DFT results

CsCl-type InLa by WC -> bulk elastic modulus 55 GPa
AlNiRu (P3m1) by DFT (PBEsol) -> total magnetic moment per atom 0.0 μB/atom
In₄NPSb₂ (P3m1) by DFT (r2SCAN) -> ΔE_f 0.0 eV/atom
AgRu₄Ir (P3m1), on the lattice of IrCo4Ag by HISS -> density of states within about 0.2 eV of the Fermi energy 0.596 states/eV per atom
Pb₇SnSe₄Te₄ (Pm), -1.6% biaxial strain in the (010) plane by hybrid DFT (HSE06) -> computed band gap 0.5 eV
ZnSnSeTe (Cc) by PET-OMAD-S (machine-learned potential) -> frequency of the lowest Γ-point optical mode (negative values denote imaginary frequencies) 40.39 1/cm
WC-type tantalum nitride by DFT (r2SCAN) -> lattice parameter along the a axis 2.941 angstrom, unit-cell parameter c 2.889 angstrom, theoretical density 14.96 g/cm³, avg. NN distance r_NN 2.229 angstrom, minimum distance from Ta to any other atom 2.229 angstrom; vs expt.: a = 2.933, c = 2.864 Å (WC type, formed under pressure); TaN (phase not stated): density 14.1 g/cm³ (X-ray density)
MoWNbTe₆ (P3m1) by rVV10 -> elastic modulus C33 41.69 GPa, elastic modulus C44 15.65 GPa, Poisson's ratio (Voigt–Reuss–Hill average) 0.254